Simulation summary

Calculations on Au dissolved in tantalum nitride TaN (space group P-62m) (rich limits set by the pure elements or spontaneous vacancies, ignoring other compounds) with RPBE on r2SCAN geometries (remark: the same calculation in r2SCAN missed its lab check; may not be converged with the cell's size; this route is in doubt) yield a Q (V_Ta mechanism, equilibrium, Ta-rich, from the most stable site) of 5.82 eV and a Q (V_Ta mechanism, equilibrium, N-rich, from the most stable site) of 3.85 eV.